DFT results

[PBEsol] TaSiC₂ [P3m1, #156], P3m1 ordering, 25% unlike pairs: energy of formation = 0.02 eV per atom
[vdW-DF-cx] ordered Sc₀.₇₅Ga₀.₂₅N [C2/c, #15] (remark: doubtful: it includes the strain energy of another functional's geometry): energy of formation = -1.85 eV per atom